Calculated properties

Compound  System  Functional  Remark  Result
bare (10-10) face of AlN  C atom (in C12H10Co2O6; bonded to H, 2 C and 2 Co) of reacted dicobalt hexacarbonyl tert-butylacetylene (rearranged), adsorbed at a surface density of 0.59 × 10¹⁴ per cm²  PBEsol ΔSCF on r²SCAN+rVV10 geometries  not checked against measurements; other products may be lower; less sure, as electrons probably drifted into a level that the hole pulls down  core-level C 1s binding-energy shift (relative to C bonded to H, C and 2 Co in gaseous CCTBA) 0.02 eV
a-InGaZnO (In:Ga:Zn = 1:4:1)  O atom (bonded to 3 Ga at 1.84 to 1.95 Å), defect-free, melt-quenched sample 3  r2SCAN meta-GGA  such values missed their lab check; a learned potential made the glass  ¹⁷O quadrupole coupling C_Q (eQV_zz/h) 4.54 MHz; quadrupole asymmetry parameter η 0.30
a-Si2N2O (1.7 NH2 nm⁻², 3.4 OH nm⁻², 3.4 NH nm⁻²)  etch step (*O)Si(OH)3 + H2O(g) → *OH + Si(OH)4(g) (H2O breaking the last Si-O back bond, with a neighbouring group of the surface as the proton's relay; once the site has reacted with 2 H2O), Si site with initial Si-O bond lengths of 1.62, 1.63, 1.63 and 1.68 Å, cleavage of the 1.68 Å bond, 1.18 nm² surface cell  RPBE//r²SCAN+rVV10  not checked against measurements; one patch of a glass that a learned potential made; one site of one small amorphous model; the surface is metastable, as it has a lower form  ΔE_ads prior to reaction (< 0 when bound) -0.41 eV
GaN  zinc-vacancy pair (Zn_Ga–v_N), spin magnetic moments of 0 and 1 μB in charge states +2 and +1, respectively  HSE06 hybrid DFT  one charge is never the lowest (negative U); from an extrapolated curve; such barriers missed their lab check, and real ones can be far lower  classical electron capture barrier at charge +2 from the configuration coordinate diagram 0.42 eV